Simulation summary

We ran r2SCAN with semicore states on an O atom (bonded to 2 In, 1 Ga and 1 Zn at 1.87 to 2.36 Å) in a-In–Ga–Zn–O with cation ratio In:Ga:Zn = 1:3:2 (defect-free, melt-quenched sample 5) (remark: such values missed their lab check; a learned potential made the glass) and found that its ¹⁷O quadrupolar coupling constant C_Q is -2.84 MHz.

We ran DFT (r2SCAN) on an O atom (bonded to 2 Ga and 1 Zn; 2.49 Å from the defect) at an O vacancy holding one H (charge -1; as H on metal; the missing O was bonded to 2 Ga and 1 Zn; nearest metals In at 1.8 Å, Zn at 2.1 Å, Ga at 2.7 Å, In at 3.0 Å and Ga at 3.1 Å) in a-In–Ga–Zn–O with cation ratio In:Ga:Zn = 1:1:2 (remark: such values missed their lab check; a learned potential made the glass; it may ionize in a larger cell; metals trap two of the electrons, and in HSE06 such forms are almost never as stable as charge +1) and found that its ¹⁷O quadrupolar coupling constant C_Q is 6.03 MHz and its electric-field-gradient (EFG) asymmetry η is 0.84.